Calculated properties

r2SCAN meta-GGA predicts that a (11-20) slab of InGaPAs in R3m (thickness t = 8.3 Å) has a VBM depth below vacuum of 5.39 eV.

HSE06@PBE gives a (110) slab of beta-SiC (hydrogen-terminated film, 9.2 Å thick) a calculated lowest direct band-gap energy E_dir of 2.984 eV. In experiments on bulk SiC (cubic, F-43m), the smallest direct gap is 6.0 eV (300 K).

DFT (PBE) predicts that Sn3PtTe8 in P-3m1 has a N(E) within ~0.4 eV of EF of 0.546 states/eV per atom.

r2SCAN meta-GGA gives a (100) slab of CdZnTe2 in Pmn21 (thickness t = 9.0 Å) a specific surface energy of 0.23 J/m².

SevenNet-0 (machine-learned potential) predicts that the point defect C_N (site 2 of 6) in AlB5N6 in Cm (1 of 18 replaced) (remark: doubtful: it includes the strain energy of another functional's geometry) has a substitution energy E_sub of 3.79 eV.

DFT-LDA gives In5GaAs2P4 in Pm an energy relative to the composition-weighted average of In5GaP6 and In5GaAs6 in their Pm forms of 8.293 meV per atom.

DFT (PBE) gives a (100) film of Hf2Pd (~8 Å thick) a N(E) within ~0.2 eV of EF of 0.770 states/eV per atom.

PBE+rVV10L gives the point defect Ga_Zn (site 1 of 3) in Mg3Zn3S5Se in P3m1 (1 of 12 replaced) (remark: doubtful: the moment doesn't fit the electron count, so bands are partly filled on this k-mesh) a total magnetic moment per cell of 0.766 μB and a largest atomic spin magnetic moment of 0.200 μB.

DFT (PBEsol) gives a (11-20) film of TaN (about 7 Å thick, with Nb for the outermost Ta) a WF of 4.07 eV.

r2SCAN meta-GGA predicts that a (11-20) slab of Al4PAs2Sb in P3m1 (thickness t = 8.2 Å) has a specific surface energy of 0.65 J/m².

DFT (PBEsol) predicts that Pt substituting for Fe (next to 8 Fe) in Fe9Co7 in Pm-3m (1 in 18) has a N(E) within ~0.4 eV of EF of 0.760 states/eV per atom, a spin polarisation near the Fermi level of -54.00 %, a total magnetic moment per cell of 70.67 μB and a largest atomic spin magnetic moment of 2.710 μB.

MACE-MPA-0 (machine-learned potential) predicts that the neutral point defect V_Si in CoNiSi4 in P4/mmm (pure-element reservoirs, 24-atom supercell) has an E_form of 1.56 eV.

rVV10 gives the neutral point defect S_Mo in VMoSTe3 in P3m1 (cell size N_atoms = 24) an average nearest-neighbor outward relaxation at the defect site of 0.129 angstrom and a largest host-atom relaxation distance of 0.209 angstrom.

PET-MAD-S 1.6 (machine-learned potential) predicts that B20 CoSi in P213 has a volume of 10.5 A^3/atom.

r²SCAN+rVV10 gives the point defect Ag_Sn in SnBiSbTe4 in C2/m (1 of 6 replaced) a unit-cell edge length a of 7.557 angstrom, a cell length b of 4.360 angstrom, a c-axis lattice parameter of 27.83 angstrom, an average of the 6 shortest interatomic distances from the doping site of 3.033 angstrom and a relative change in mean atomic volume of -2.041 %.

r2SCAN meta-GGA gives BaSrSbVO6 in Pm a calculated Eg of 0.00 eV.